Simulation summary

4H-SiC, Be incorporated on the C sublattice, 4H polytype, charge -2, on the C site with 4 Si at 1.89 Å, atom: Si with 3 C at 1.91 to 1.92 Å and 1 Be at 1.95 Å, 1.9 Å from the defect
functional: PBEsol ΔSCF on r2SCAN geometries
remark: such values missed their lab check; metastable, as the same atoms form a lower defect; the frozen core may make Si's shifts 10 to 20% too large
Si 2p core-level shift relative to the same site in the perfect crystal: -2.09 eV
Si 2p core-level shift with respect to the site-averaged pristine bulk value: -2.07 eV

cubic Y2O3 (Ia-3), N–Si defect pair (N_{O}–Si_{Y}), charge +2, on the Y site with 6 O at 2.25 to 2.33 Å, atom: Si with 3 O at 1.67 to 1.68 Å and 1 N at 1.74 Å, part of the defect
functional: PBEsol ΔSCF on r2SCAN geometries
remark: such values missed their lab check; the frozen core may make Si's shifts 10 to 20% too large
Si 2p core-level shift with respect to Si_Y in the +1 charge state: -0.10 eV

4H-SiC/SiO2 heterostructure formed on the polar faces (model no. 4), Si atom (bonded to 4 O at 1.61 to 1.64 Å; 4.2 Å from the defect's centre; 2.5 Å into the amorphous SiO2 from the interface at the Si face (0001) of 4H-SiC) at a regular C-C bond with added F (charge +1; 0.2 Å into the 4H-SiC from the interface at the Si face (0001) of 4H-SiC) in a stack
functional: r2SCAN ΔSCF on HSE06 geometries
remark: atoms' shifts narrowly missed their lab check; one small model of the interface; the passivant doesn't stay bonded at the defect; a bond of the stack has broken; the named bond stays whole, and another breaks; the frozen core made Si's shifts 12% too large in test molecules
Si 2p BE shift vs. the same atom without the defect: 0.28 eV

SiO2 on Si0.75Ge0.25(001) pseudomorphic to Si, Si atom (bonded to 4 Si at 2.34 to 2.62 Å; 2.1 Å from the defect's centre; 3.4 Å into the Si0.75Ge0.25 from the interface) at a Ge vacancy (charge -1; spin moment 1 μB; 2.1 Å into the Si0.75Ge0.25 from the interface) in a stack
functional: r2SCAN ΔSCF on HSE06 geometries
remark: atoms' shifts narrowly missed their lab check; one small model of the interface; the alloy is an ordered stand-in; the mean of any spin-split line; the frozen core made Si's shifts 12% too large in test molecules
Si 2p BE shift vs. the same atom without the defect: -0.90 eV

ZrO2 on Si(001) with an interfacial SiO2 layer, Si atom (bonded to 1 H at 1.72 Å and 4 Si at 2.33 to 2.53 Å; bonded to the added H; 7.4 Å into the Si from the Si/SiO2 interface at the channel's upper face) at interstitial H (charge -1; 7.4 Å into the Si from the Si/SiO2 interface at the channel's lower face) in a stack
functional: r2SCAN ΔSCF on HSE06 geometries
remark: atoms' shifts narrowly missed their lab check; one small model of the interface; the frozen core made Si's shifts 12% too large in test molecules
binding-energy shift of the Si 2p photoemission line from its mean position in the defect-free Si interior: -0.43 eV

GaN/SiO2 heterostructure formed on the polar surfaces of GaN, added Si atom (bonded to 3 N at 1.68 to 1.70 Å; 1.3 Å into the GaN from the interface at the Ga face (0001) of GaN) at a Ga dangling bond (backed by three N) with Si in place of the Ga (charge +2; 1.3 Å into the GaN from the interface at the Ga face (0001) of GaN) in a stack
functional: HSE06 ΔSCF
remark: atoms' shifts narrowly missed their lab check; one small model of the interface; the frozen core made Si's shifts 12% too large in test molecules; includes this model's interface dipole
ΔEB(Si 2p) referenced to the average line position inside the a-SiO2 layer without the defect: 0.89 eV

SiO2 on Si0.5Ge0.5(001) pseudomorphic to Si, Si atom (bonded to 3 O at 1.62 to 1.65 Å and 1 Si at 2.63 Å; 1.4 Å from the defect's centre; 3.3 Å into the amorphous SiO2 from the interface) at an O vacancy (charge 0; 3.0 Å into the amorphous SiO2 from the interface) in a stack
functional: HSE06 ΔSCF
remark: atoms' shifts narrowly missed their lab check; one small model of the interface; the alloy is an ordered stand-in; the frozen core made Si's shifts 12% too large in test molecules; includes this model's interface dipole
Si 2p binding energy shift referenced to the average in the interior of defect-free Si0.5Ge0.5: 3.82 eV

Si4O5N2 on (001)-oriented Si, Si atom (bonded to 2 O at 1.62 to 1.64 Å and 2 N at 1.70 to 1.78 Å; bonded to the added O; 3.5 Å into the amorphous Si4O5N2 from the interface) at an N dangling bond (backed by two Si) with O in place of the N (charge 0; 3.6 Å into the amorphous Si4O5N2 from the interface) in a stack
functional: r2SCAN ΔSCF on HSE06 geometries
remark: atoms' shifts narrowly missed their lab check; one small model of the interface; the frozen core made Si's shifts 12% too large in test molecules; includes this model's interface dipole
binding-energy shift of the Si 2p photoemission line from its mean position in the defect-free Si interior: 3.26 eV

HfO2 on Si(001) with an interfacial SiO2 layer, Si atom (bonded to 4 O at 1.61 to 1.62 Å; 2.6 Å from the defect's centre; 2.7 Å into the amorphous SiO2 from the Si/SiO2 interface at the channel's lower face) at an O vacancy (charge 0; 2.5 Å into the amorphous SiO2 from the Si/SiO2 interface at the channel's lower face) in a stack
functional: PBEsol ΔSCF on HSE06 geometries
remark: atoms' shifts narrowly missed their lab check; one small model of the interface; atoms move off their sites; the frozen core made Si's shifts 12% too large in test molecules; includes this model's interface dipole
binding-energy shift of the Si 2p photoemission line from its mean position in the defect-free Si interior: 3.64 eV
initial-state term of the Si 2p XPS chemical shift, measured from the mean peak position within the Si layer of the defect-free model: 1.67 eV
screening contribution to the Si 2p binding-energy shift with respect to the average inside the silicon without the defect: 1.97 eV

SiO2 over Si3N4, Si atom (bonded to 4 N at 1.66 to 1.74 Å; 3.1 Å from the defect's centre; 6.8 Å into the amorphous Si3N4 from the other interface) at an N vacancy (charge -3; 4.6 Å into the amorphous Si3N4 from the interface) in a stack
functional: r2SCAN ΔSCF on HSE06 geometries
remark: atoms' shifts narrowly missed their lab check; one small model of the interface; atoms move off their sites; the frozen core made Si's shifts 12% too large in test molecules
Si 2p BE shift vs. the same atom without the defect: -2.99 eV

HfO2 on Si(001), Si atom (bonded to 1 O at 1.72 Å and 2 Si at 2.40 to 2.42 Å; 2.1 Å from the defect's centre; 0.3 Å into the Si from the interface) at an O vacancy with added 2 H (charge +2; 1.4 Å into the amorphous HfO2 from the interface) in a stack
functional: r2SCAN ΔSCF on HSE06 geometries
remark: atoms' shifts narrowly missed their lab check; one small model of the interface; the passivant doesn't stay bonded at the defect; the frozen core made Si's shifts 12% too large in test molecules
binding-energy shift of the Si 2p photoemission line from its mean position in the defect-free Si interior: 1.31 eV

diamond cubic Si, Te–Te defect pair (Te_{Si}–Te_{Si}), charge +2, atom: Si with 3 Si at 2.33 to 2.35 Å and 1 Te at 2.58 Å, 2.6 Å from the defect
functional: HSE06 ΔSCF on r2SCAN geometries
remark: such values missed their lab check; one k-point can split like atoms by about 0.3 eV; the frozen core may make Si's shifts 10 to 20% too large
Si 2p XPS chemical shift relative to the defect-free host: 1.11 eV

Si3N4 on the polar faces of Al0.25Ga0.75N, Si atom (bonded to 3 N at 1.73 to 2.10 Å and 1 Ga at 2.53 Å; 2.5 Å from the defect's centre; 1.7 Å into the amorphous Si3N4 from the interface at the metal face (0001) of Al0.25Ga0.75N) at a Ga dangling bond (backed by three N) (charge -1; 0.5 Å into the Al0.25Ga0.75N from the interface at the metal face (0001) of Al0.25Ga0.75N) in a stack
functional: r2SCAN ΔSCF on HSE06 geometries
remark: atoms' shifts narrowly missed their lab check; one small model of the interface; the defect has rebonded away from its first site; the frozen core made Si's shifts 12% too large in test molecules
Si 2p BE shift vs. the same atom without the defect: -1.48 eV

SiO2 (amorphous) on MoS2 (monolayer), Si atom (bonded to 4 O at 1.58 to 1.76 Å; 2.3 Å from the defect's centre; 2.9 Å into the amorphous SiO2 from the interface) at an O vacancy (charge +2; 2.7 Å into the amorphous SiO2 from the interface) in a stack
functional: HSE06 ΔSCF on HSE06+D3(BJ) geometries
remark: atoms' shifts narrowly missed their lab check; one small model of the interface; atoms move off their sites; not converged with the cell's size; the frozen core made Si's shifts 12% too large in test molecules
Si 2p BE shift vs. the same atom without the defect: 1.61 eV

SiO2 on (001)-oriented Si, Si atom (bonded to 1 H at 1.50 Å, 1 O at 1.73 Å and 3 Si at 2.35 to 2.53 Å; bonded to the added H; 0.6 Å into the Si from the interface) at a regular Si-Si bond with added H (charge -1; 0.3 Å into the amorphous SiO2 from the interface) in a stack
functional: HSE06 ΔSCF
remark: atoms' shifts narrowly missed their lab check; one small model of the interface; the passivant doesn't stay bonded at the defect; the frozen core made Si's shifts 12% too large in test molecules
binding-energy shift of the Si 2p photoemission line from its mean position in the defect-free Si interior: -0.09 eV

TiN(001)/a-SiO2/TiN(001) (+1.7 O/nm²), Si atom (bonded to 2 O at 1.63 to 1.71 Å, 1 N at 1.76 Å and 1 Si at 2.56 Å; 1.4 Å from the defect's centre; 2.0 Å into the amorphous SiO2 from the electrode's outer plane) at an O vacancy (2.0 Å into the amorphous SiO2 from the electrode's outer plane) in a stack
functional: LAK ΔSCF on r2SCAN geometries
remark: atoms' shifts narrowly missed their lab check; one small model of the interface; the shift's zero is unsure by a few tenths of an eV; the frozen core made Si's shifts 12% too large in test molecules
Si 2p BE shift (reference: mean peak position in defect-free amorphous SiO2, 3–5.5 Å from the metal): -1.35 eV